DFT results

Crystal & Space group & Theory & Result \\
\hline
hexagonal LaBeB & P$\bar{6}$m2 & r2SCAN & maximum atomic magnetic moment μ$_{max}$ 0.15 μ_B; net magnetization 0.04 T; modulus of the electron spin polarization P(E$_{F}$) 47 %; energy by which FM order is favored over the best competing order 27 meV per magnetic atom \\
tetragonal Li$_{2}$NiNCl & P4/mmm & r2SCAN & maximum atomic magnetic moment μ$_{max}$ 0.97 μ_B; net magnetization 0.00 T; energy by which FM order is favored over the best competing order -164 meV per magnetic atom \\